Task: estimate the DFT (PBEsol) result for the (100) surface of D022 VAl3 (space group I4/mmm) (5.6 Å film).
Answer: mean distance to the closest neighbouring atom 2.641 Å, extent of the slab's atomic coordinates along the surface normal 3.886 Å and minimum distance between any two atoms 2.564 Å

Task: estimate the hybrid DFT (HSE06) result for a (010)-oriented Fr2Na3Br5 surface (space group C2/m, no. 12) (9.3 Å film).
Answer: mean distance to the closest neighbouring atom 2.976 Å, extent of the slab's atomic coordinates along the surface normal 7.680 Å and minimum distance between any two atoms 2.763 Å

Task: estimate the DFT (r2SCAN) result for a (101)-oriented BaPd2Au4 surface (space group I4/mmm, no. 139) (12.9 Å film).
Answer: mean distance to the closest neighbouring atom 2.786 Å, extent of the slab's atomic coordinates along the surface normal 11.27 Å and minimum distance between any two atoms 2.699 Å

Task: estimate the DFT (r2SCAN) result for the (110) surface of ScAuAg (space group I4mm) (12.4 Å film).
Answer: mean distance to the closest neighbouring atom 2.849 Å, extent of the slab's atomic coordinates along the surface normal 10.02 Å and minimum distance between any two atoms 2.806 Å

Q: What does hybrid DFT (HSE06) give for a (001)-oriented Ca2ZnO3 surface (space group Immm, no. 71) (14.5 Å film)?
A: The mean distance to the closest neighbouring atom is 2.212 Å, the extent of the slab's atomic coordinates along the surface normal is 12.72 Å and the minimum distance between any two atoms is 2.083 Å.

Q: What does DFT (r2SCAN) give for a (10-11)-oriented Co7Pt6 surface (space group R-3m, no. 166) (12.1 Å film)?
A: The mean distance to the closest neighbouring atom is 2.468 Å, the extent of the slab's atomic coordinates along the surface normal is 11.41 Å and the minimum distance between any two atoms is 2.298 Å.

Q: What does DFT (r2SCAN) give for a (010)-oriented ZrRhGe surface (space group Pnma, no. 62) (4.0 Å film)?
A: The mean distance to the closest neighbouring atom is 2.538 Å, the extent of the slab's atomic coordinates along the surface normal is 2.767 Å and the minimum distance between any two atoms is 2.498 Å.

Q: What does DFT (r2SCAN) give for a (10-10)-oriented CoIn8 surface (space group P-62m, no. 189) (20.2 Å film)?
A: The mean distance to the closest neighbouring atom is 2.803 Å, the extent of the slab's atomic coordinates along the surface normal is 18.11 Å and the minimum distance between any two atoms is 2.712 Å.

Task: estimate the DFT (r2SCAN) result for a (311)-oriented fcc Ag surface (7.3 Å film).
Answer: mean distance to the closest neighbouring atom 2.827 Å, extent of the slab's atomic coordinates along the surface normal 5.948 Å and minimum distance between any two atoms 2.823 Å

Q: What does DFT (r2SCAN) give for a (100)-oriented BaMgAu2Zn surface (space group I-4m2, no. 119) (8.7 Å film)?
A: The mean distance to the closest neighbouring atom is 2.807 Å, the extent of the slab's atomic coordinates along the surface normal is 6.623 Å and the minimum distance between any two atoms is 2.632 Å.

Task: estimate the DFT (r2SCAN) result for a (10-10)-oriented Zr6GaBi2 surface (space group P-62m, no. 189) (19.9 Å film).
Answer: mean distance to the closest neighbouring atom 2.869 Å, extent of the slab's atomic coordinates along the surface normal 18.05 Å and minimum distance between any two atoms 2.707 Å

Task: estimate the DFT (PBEsol) result for a (100) film of CoSn2 (about 13 Å thick, with Ge for the outermost Sn).
Answer: mean distance to the closest neighbouring atom 2.520 Å, thickness t measured between outermost atomic centres 10.99 Å and distance from a substituted site to the nearest host atom in the film 2.322 Å

Q: What does DFT (r2SCAN) give for the (110) surface of Pt3CuAl2 (space group P4/mmm) (8.0 Å film)?
A: The mean distance to the closest neighbouring atom is 2.530 Å, the extent of the slab's atomic coordinates along the surface normal is 6.458 Å and the minimum distance between any two atoms is 2.424 Å.

Task: estimate the DFT (r2SCAN) result for a (11-20)-oriented SrPtAs surface (space group P-6m2, no. 187) (10.6 Å film).
Answer: mean distance to the closest neighbouring atom 2.672 Å, extent of the slab's atomic coordinates along the surface normal 8.995 Å and minimum distance between any two atoms 2.398 Å

Q: What does DFT (r2SCAN) give for a (101)-oriented Ti5GaSb2 surface (space group I4/mcm, no. 140) (6.9 Å film)?
A: The mean distance to the closest neighbouring atom is 2.695 Å, the extent of the slab's atomic coordinates along the surface normal is 5.744 Å and the minimum distance between any two atoms is 2.609 Å.

Q: What does DFT (r2SCAN) give for a (11-20)-oriented ordered Mg0.2Cd0.2Zn0.6Te surface (space group R3m, no. 160) (6.6 Å film)?
A: The mean distance to the closest neighbouring atom is 2.639 Å, the extent of the slab's atomic coordinates along the surface normal is 5.068 Å and the minimum distance between any two atoms is 2.581 Å.